Simulation summary

polar orthorhombic (Pca21) Hf0.5Zr0.5O2 with Ga on 3.12% of the cation sites and F on 1.56% of the anion sites, stress-free, one quasi-random Zr16Hf15GaO63F cell, uniform polarization reversal with the polar and spacer layers swapping roles
functional: DFT (LDA)
remark: not checked against measurements
energy offset of the reversed-polarization state from the starting state, without dopant migration: 15.8 meV per formula unit
half of the polarisation reversal 2P_s along the c-axis: 54.0 μC/cm²

polar o-ZrO$_{2}$ with 3.12% of the cations replaced by Mg and 1.56% of the O sites left vacant as compensation, +2% biaxially strained (001) film, disorder represented by a single Zr$_{31}$MgO$_{63}$ SQS, concerted polarization flip along the tetragonal pathway
functional: DFT (r2SCAN)
remark: not checked against measurements; the tetragonal structure is no minimum here, so the path may pass by others
energy offset of the reversed-polarization state from the starting state, without dopant migration: 7.9 meV per formula unit
half of the polarisation reversal 2P_s along the c-axis: 38.8 μC/cm²

polar orthorhombic ZrO$_{2}$ (space group Pca2_1) with 12.5% of the cations replaced by Y and 12.5% by Ta, unstressed, a single quasi-random Zr$_{24}$Y$_{4}$Ta$_{4}$O$_{64}$ supercell, uniform P reversal in which polar and spacer layers trade places
functional: DFT-PBEsol
remark: not checked against measurements
energy offset of the reversed-polarization state from the starting state, without dopant migration: -5.9 meV per formula unit
half of the polarisation reversal 2P_s along the c-axis: 53.0 μC/cm²

polar orthorhombic ZrO$_{2}$ (space group Pca2_1) with 12.5% of the cations replaced by Sc and 12.5% by Nb, unstressed, a single quasi-random Zr$_{24}$Sc$_{4}$Nb$_{4}$O$_{64}$ supercell, uniform P reversal in which polar and spacer layers trade places
functional: DFT (LDA)
remark: not checked against measurements
energy offset of the reversed-polarization state from the starting state, without dopant migration: 2.6 meV per formula unit
half of the polarisation reversal 2P_s along the c-axis: 57.8 μC/cm²

polar o-HfO$_{2}$ with 6.25% of the cations replaced by Ni and 3.12% of the O sites left vacant as compensation, unstressed, a single quasi-random Hf$_{30}$Ni$_{2}$O$_{62}$ supercell, uniform P reversal in which polar and spacer layers trade places
functional: DFT (LDA)
remark: not checked against measurements
energy offset of the reversed-polarization state from the starting state, without dopant migration: 39.3 meV per formula unit
half of the polarisation reversal 2P_s along the c-axis: 48.2 μC/cm²

polar o-HfO$_{2}$ with 6.25% of the cations replaced by Sr and 3.12% of the O sites left vacant as compensation, unstressed, a single quasi-random Hf$_{30}$Sr$_{2}$O$_{62}$ supercell, uniform P reversal in which polar and spacer layers trade places
functional: r²SCAN+rVV10
remark: not checked against measurements
energy offset of the reversed-polarization state from the starting state, without dopant migration: 56.6 meV per formula unit
half of the polarisation reversal 2P_s along the c-axis: 43.9 μC/cm²

Gd–Ti co-doped polar o-phase HfO$_{2}$ (Pca2_1) with Gd on 6.25% and Ti on 3.12% of cation sites, compensated by vacancies on 1.56% of O sites, unstressed, a single quasi-random Hf$_{29}$Gd$_{2}$TiO$_{63}$ supercell, uniform P reversal in which polar and spacer layers trade places
functional: DFT-PBEsol
remark: not checked against measurements
energy offset of the reversed-polarization state from the starting state, without dopant migration: 8.6 meV per formula unit
half of the polarisation reversal 2P_s along the c-axis: 49.7 μC/cm²

ZrO$_{2}$ in the polar orthorhombic phase (space group Pca2_1, No. 29) with uncompensated V_O on 6.25% of O sites, free of stress, Zr$_{32}$O$_{60}$ per cell, coherent 180° polarization switching through the tetragonal (t) phase
functional: DFT-PBEsol
remark: not checked against measurements
energy offset of the reversed-polarization state from the starting state, without dopant migration: 0.4 meV per formula unit
half of the polarisation reversal 2P_s along the c-axis: 59.0 μC/cm²